1. gas-phase dissociation RuMeF3⁺ (rearranged) → RuF3⁺ + CH3: ωB97M-V//ωB97X-D3(BJ) (remark: not checked against measurements; a ground state's spin is unsure; spin-contaminated; lacks the spin-orbit correction) ΔE$_{diss}$(0 K) 3.10 eV
2. the reaction Mo((CH3)3CN)2(N(CH3)2)2* → Mo((CH3)3CN)(N(CH3)2)2* + (CH3)3CN* on Mo(110) precovered with 3.4 C2H5 per nm², 1.75 nm² cell: RPBE//rev-vdW-DF2 (remark: the layer rearranges into a higher form than its reference, and a lower one may exist; the reactant is unbound in this method, so this means little) E$_{TS}$ − E$_{IS}$, with the adsorbed reactant as initial state 0.63 eV
3. hydrogenated amorphous carbon (a-C:H) with 36% H (modelled as C96H54), one H2O molecule, at one cell's lowest site, centred 2.38 Å from the nearest atom of the undisturbed glass, closest contact H to H 2.19 Å, at rest: r2SCAN+rVV10 (remark: the glass is a bond-switching model; for the intact gas, which may also react with the glass) molecular Bader charge -0.04 e, longest molecular bond length 0.976 Å, max. atomic displ. (host atoms) 0.08 Å, glass deformation energy E$_{def}$ 0.01 eV
4. the gas-phase dissociative ionization e⁻ + Si(OH)3(OEt) → Si(OH)3⁺ + OEt + 2 e⁻: r2SCAN-D4//ωB97X-D3(BJ) (remark: not checked against measurements; a structure keeps a stray imaginary mode) thermodynamic energy threshold E$_{thr}$ at 0 K 11.78 eV
5. cassiterite (SnO$_2$), Fe at the Sn position, charge 0, spin 2, about D2h symmetry, nucleus: O with 3 Sn at 2.05 to 2.07 Å, 4.69 Å from the atom with the most spin, mean of 2 alike: DD-PBE0 on HSE06 geometries ¹⁷O isotropic hyperfine coupling constant -1.81 MHz, electron–nuclear dipolar coupling constant T for ¹⁷O (A∥ = A$_{iso}$ + 2T) -0.37 MHz, ¹⁷O quadrupole coupling constant 6.51 MHz, Voronoi spin population of the atom 0.008 electrons
6. 2×1-reconstructed Si$_{0.5}$Ge$_{0.5}$(100) surface, one F per dimer atom, etch step (*Si)2(*SiF)GeF + F2(g) → (*Si)2GeF2 + *SiF2 (F2 breaking the Ge-Si dimer bond), at a site where one Ge atom starts bonded to F at 1.74, Si at 2.40, Si at 2.41, Si at 2.46 Å, 1.22 nm² cell: rev-vdW-DF2//r2SCAN+rVV10 (remark: not checked against measurements; one random arrangement of the alloy) product energy with respect to the separated reactants -7.20 eV
7. reaction Co(iPr-dad)2(g) + 2/3 Si3H8(g) → CoSi2(s) + 8/3 CH3CCH(g) + 2 CH3CN(g) + C2H4(g) + 2 HCN(g) + 22/3 H2(g), iPr-dad: 1,4-diisopropyl-1,4-diazabutadiene: r2SCAN+rVV10//rev-vdW-DF2 (remark: this method missed its lab check, putting depositions too far uphill) ΔE$_{el}$ for the reaction 12.01 eV, reaction free energy at 200 °C with each gas at 1 bar 0.97 eV, reaction free energy at 300 °C with each gas at 1 bar -0.97 eV, reaction free energy at 400 °C with each gas at 1 bar -2.90 eV
8. gaseous Hf(NMe2)(OH)3, name: (dimethylamido)trihydroxohafnium: ωB97M-V without VV10//ωB97X-D3(BJ) (remark: not checked against measurements) average static electronic dipole polarizability 13.0 Å³
9. H interstitial in low-density amorphous InGaZnO$_4$ (4.75 g/cm³), mean over sites: DD-PBE0 (remark: a learned potential made the glass; only 16 of 32 sites gave a value; leaves out levels buried in the valence band, so may be too shallow) occupied Kohn–Sham level of H with respect to the conduction-band bottom at charge -1 -3.62 eV
10. reaction Ru(dmbd)(CO)3(g) + 17/2 O2(g) → Ru(s) + 6 CO2(g) + 3 CO(g) + 5 H2O(g), dmbd: 2,3-dimethylbutadiene: optB88-vdW//rev-vdW-DF2 (remark: this method missed its lab check, putting depositions too far uphill) ΔE$_{el}$ for the reaction -32.28 eV, reaction free energy at 200 °C with each gas at 1 bar -35.13 eV, reaction free energy at 300 °C with each gas at 1 bar -35.73 eV, reaction free energy at 400 °C with each gas at 1 bar -36.32 eV
11. the gas-phase reaction HfCp2Cl2 + Si(OH)2(OSiH3)2 → Hf(OSi(OH)(OSiH3)2)Cp2Cl + HCl, second reactant: a molecular model of a geminal silanol; surface modeled: silica: ωB97X-D3(BJ) change in entropy from reactants to products at 298 K and 1 bar -60.4 J/(mol K), reaction zero-point energy change ΔE$_{ZPE}$ -8.9 kJ mol⁻¹
12. gaseous IrOI, name: iodooxoiridium: binary-encounter-Bethe (BEB) theory on Hartree-Fock orbitals with an ωB97M-V threshold (remark: not checked against measurements; its ionization threshold is unsure; Hartree-Fock's electronic state may differ from DFT's; a ground state's spin is unsure; spin-contaminated) total electron ionization (EI) cross-section maximum 11.0 Å², electron impact energy at maximum σ$_{ion}$ 71 eV
13. initial intermediate in aqueous-phase Si–Ge bond breaking by HF$_2$⁻ in the Si(GeH$_3$)$_2$(OH)–GeH$_3$ cluster model of SiGe, 3 further explicit waters, etchant at 1 mol/L, associative path; at this point: adduct: B3LYP-D4/C-PCM internuclear distance of the scissile Si–Ge bond to the leaving group 2.400 Å, d(Si–F) of the new bond 1.818 Å, ∠(new ligand–central atom–leaving group) 88 degrees
14. amorphous Si$_3$N$_4$ with 4.3 NH$_2$ and 4.3 NH per 100 Å² of surface, Mo(CO)6 adsorbed on a full inhibitor layer of methanesulfonic acid (bound by MeSO3H + NH2* → CH3SO3* + NH3; 3.4 per nm²), less one molecule per cell,, 1.16 nm² cell: transition-state theory on optB88-vdW//r2SCAN+rVV10 (remark: not checked against measurements; one patch of a glass that a learned potential made; the slab has a lower form; with estimated vibrations) Arrhenius activation energy of molecular desorption at 250 °C 0.75 eV, log10 of the rate constant for non-dissociative desorption in s⁻¹ at 150 °C 7.5, log10 of the rate constant for non-dissociative desorption in s⁻¹ at 250 °C 9.2, log10 of the rate constant for non-dissociative desorption in s⁻¹ at 350 °C 10.3
15. polar o-phase (Pca21) ZrO$_2$ (101) film with 8 layers of metal ions and vacuum on both sides, polar axis c, with 1 H2O taken up on each face per 37 Å² cell: r2SCAN on r2SCAN+rVV10 geometries (remark: the same calculation in r2SCAN+rVV10 missed its lab check; includes the effect of the field from its faces' net charge; it may have no barrier to the lower form; only metastable) reaction energy per H$_2$O taken up by the bare film (negative if exothermic) -1.907 eV
16. decomposition of adsorbed CHC to adsorbed C2 and adsorbed H on the nitrogen-terminated (10$\bar{1}$1) face of ε-TaN: harmonic transition-state theory on rev-vdW-DF2 (remark: this method missed its lab check on barriers) log10 of the forward rate constant in s⁻¹ at 200 °C 4.3, log10 of the forward rate constant in s⁻¹ at 300 °C 5.9, log10 of the forward rate constant in s⁻¹ at 400 °C 7.0, log10 of the site-normalized backward rate constant in s⁻¹ at unit coverages, 300 °C 1.7
17. S-adsorbed Ir(111) (θ = 11.8 S/nm², initially adsorbate-free surface), removal of one surface atom as Ir(g), 0.76 nm² cell: rev-vdW-DF2//r2SCAN+rVV10 (remark: not checked against measurements; a rebuilt layer, which a real surface needn't reach; an upper bound) removal energy at the easiest site found, with any ligands taken from the surface 8.38 eV
18. the reactant complex of the gas-phase abstraction Ir(EtCp)(cod) + CH3 → Ir(cyclo[CH2CH2CHCHCH2CHCHCH])(EtCp) + CH4, doublet; cod: 1,5-cyclooctadiene: PW6B95-D3(BJ)//ωB97X-D3(BJ) (remark: not checked against measurements) enthalpy change from the free reactants at 298 K -7.3 kJ mol⁻¹
19. first transition state in the aqueous cleavage of the Si-N bond of Si(NHSiH3)2(NH2)-NHSiH3 (a cluster model of silicon nitride) by HF with H3O⁺, 3 further explicit waters, etchant at 1 mol/L, its parts already together, associative path; at this point: Si-F forms and 3 H transfers: B3LYP-D4/C-PCM internuclear distance of the scissile Si–N bond to the leaving group 1.703 Å, imaginary frequency magnitude 126 cm⁻¹, Si-F distance (forming bond) 2.445 Å, entering group–reaction centre–leaving group angle 84 degrees
20. dissociation of gas-phase ZrCl$_3$(NC$_4$H$_8$)⁺ into ZrCl$_2$(NC$_4$H$_8$)⁺ and Cl, ligand: pyrrolidino: ωB97M-V//ωB97X-D3(BJ) (remark: not checked against measurements) ΔE$_{diss}$(0 K) 3.47 eV
21. OH-terminated a-SiO$_2$, 4.1 OH/nm², etch step (*O)SiF3 + HCl(g) → *OH + SiClF3(g) (HCl breaking the last Si-O back bond; once the site has reacted with 2 HF), at a site where one Si atom starts bonded to F at 1.57, F at 1.57, F at 1.57, O at 1.59 Å, 1.45 nm² cell: transition-state theory on ωB97M-V//r2SCAN+rVV10 with a CCSD(T) cluster correction (remark: r2SCAN+rVV10 missed its lab check on barriers; one patch of a glass that a learned potential made; one site of one small amorphous model; the surface is metastable, as it has a lower form) base-10 logarithm of the forward rate per unoccupied site in s⁻¹, from the gas at 1 Torr, 25 °C -17.9, base-10 logarithm of the forward rate per unoccupied site in s⁻¹, from the gas at 1 Torr, 250 °C -9.4, base-10 logarithm of the forward rate per unoccupied site in s⁻¹, from the gas at 1 Torr, 600 °C -4.8, log10 of the rate constant (s⁻¹) from the adsorbed state at 25 °C -15.3, log10 of the rate constant (s⁻¹) from the adsorbed state at 250 °C -3.5, log10 of the rate constant (s⁻¹) from the adsorbed state at 600 °C 2.7
22. reaction SiHI$_2$* → SiHI* + I* on Ru/Si-terminated CsCl-type RuSi(110): rev-vdW-DF2 TS Si···I distance (bond cleavage) 3.58 Å, TS imaginary mode frequency with a frozen slab (absolute value) 37 cm⁻¹, q$_{Bader}$(ads) at the TS 0.06 e, E$_{ZPE}$(TS) − E$_{ZPE}$(IS) -0.02 eV
23. am-HfO$_2$ with a surface OH concentration of 6.7 per nm², surface Hf atom (bonded to 6 O, and to O of the adsorbate; 3.1 Å below the adsorbate-free surface's top heavy atom) beside the adsorbed product of the step O-HfCl3* + H2O → O-HfCl2(OH)* + HCl (earlier: HfCl4 binds at O-H and loses Cl as HCl), coverage 0.84 per nm²: r2SCAN ΔSCF on r2SCAN+rVV10 geometries (remark: its lab check passed, but had no case like this; one small patch, and a learned potential made the glass; its calibration, in a metal, may not carry over; the product may have lower forms; less sure for a transition metal in a compound) Hf 4f7/2 XPS peak position on a binding-energy scale zeroed at the adsorbate-free surface's vacuum level and calibrated with one measured line 21.13 eV
24. gas-phase reaction Ga(CF3)Cl2 → GaCl2 + CF3: a collision-limit estimate on CCSD(T)//PBE0-D3(BJ) (remark: not checked against measurements) upper limit of log10 k∞ (k∞ in s⁻¹) at 200 °C -12.9, upper limit of log10 k∞ (k∞ in s⁻¹) at 300 °C -7.5, upper limit of log10 k∞ (k∞ in s⁻¹) at 400 °C -3.7
25. Ir1 Lu3 (space group Pnma, no. 62), r2SCAN structure, axes c < a < b: DFT-PBEsol areal ballistic conductance for transport normal to the (001) plane 0.289 ×10¹⁵ S/m², areal ballistic conductance for transport normal to the (100) plane 0.267 ×10¹⁵ S/m², areal ballistic conductance for transport normal to the (010) plane 0.275 ×10¹⁵ S/m², areal ballistic conductance for transport normal to the (110) plane 0.270 ×10¹⁵ S/m², areal ballistic conductance for transport normal to the (101) plane 0.271 ×10¹⁵ S/m², areal ballistic conductance for transport normal to the (011) plane 0.285 ×10¹⁵ S/m²
26. CuI* + * → Cu* + I* on Cu(111), with * a surface site: rev-vdW-DF2 TS Cu···I distance (bond cleavage) 3.35 Å, TS imaginary mode frequency with a frozen slab (absolute value) 34 cm⁻¹, q$_{Bader}$(ads) at the TS -0.23 e, E$_{ZPE}$(TS) − E$_{ZPE}$(IS) -0.01 eV
27. perovskite (SrTiO$_3$)_8 containing 4 substitutional Zr at Ti positions, one quasi-random cell, stress-free, space group Cc, pseudocubic axes a ≤ b ≤ c, single domain at 0 K and fixed strain: r2SCAN+rVV10 with PBEsol's Born charges and ε∞ (remark: this method missed its lab check; the cell is polar, so this may be a frozen ferroelectric's response; omits the quantum motion that keeps real SrTiO3 non-polar) lowest principal static dielectric constant 46.8, principal static dielectric constant ε$_2$ (ε$_1$ ≤ ε$_2$ ≤ ε$_3$) 61.8, largest principal static dielectric constant 82.4
28. hydrogen-terminated silicon (110) surface with one H atom on each topmost Si, reaction Si-H* + BCl3 → Si-Cl* + BHCl2, 1.25 nm² cell, gas at 10 Pa: transition-state theory on r2SCAN+rVV10 (remark: this method missed its lab check on sticking probabilities) log₁₀ of the net reaction rate per surface site (s⁻¹) at 150 °C, side reactions ignored -9.6, log₁₀ of the net reaction rate per surface site (s⁻¹) at 250 °C, side reactions ignored -7.7, log₁₀ of the net reaction rate per surface site (s⁻¹) at 350 °C, side reactions ignored -6.4, log₁₀ of the net reaction rate per surface site (s⁻¹) at 450 °C, side reactions ignored -5.5
29. P63mc 4H-SiC with 6.25% Sn occupancy of the C sublattice (3.0×10²¹ cm⁻³), periodic array of neutral dopants, site beside 4 Si (hexagonal), at the undoped r2SCAN lattice, site symmetry 3m, no spin-orbit coupling: TASK on r2SCAN geometries (remark: not checked against measurements; another form is close in energy, and other methods may prefer it; the doped cell is a semimetal) VBM energy of the doped crystal relative to the pristine VBM, after alignment at the host cores -0.343 eV, spectral weight retained by the valence band edge 69 %, atom-projected weight of Sn at the valence band edge E$_V$ 0.5 %
30. pseudomorphic Ru overlayer on Ag(110): RPBE (remark: the same calculation in r2SCAN+rVV10 missed its lab check on wetting; two layers have merged into one denser, buckled layer; a layer relaxed to another structure in this method) formation energy per atom of monolayer 3 relative to the unstrained bulk metal 0.31 eV
31. aqueous species Mn(C$_3$H$_4$N$_2$)(H$_2$O)$_5$²⁺, octahedral, sextet, ligand bound by 1 ring N, protonated at ring N; ligand, in any protonation state: pyrazole: ωB97M-V/SMD//B3LYP-D4 with no outer waters IAO-derived charge on the manganese atom 1.46 e, intrinsic atomic orbital charge on the pyrazole ligand 0.11 e, mean q$_{IAO}$ per H₂O ligand 0.09 e, charge of the most positive hydrogen atom in the intrinsic atomic orbital basis 0.435 e, net spin population (α − β) on Mn 4.80
32. non-polar orthorhombic (Pbcn) Hf0.5Zr0.5O2 with Ce on 6.25% of the cation sites, clamped to the polar phase's (001) plane at -1% biaxial strain, in its own lowest orientation, one quasi-random Hf15Zr15Ce2O64 cell: r2SCAN+rVV10 (remark: not checked against measurements) computed electronic band gap (counting any defect levels) 2.48 eV